[r2SCAN] Sc3Zn2Ga [P-3m1]: formation energy per atom = -0.53 eV per atom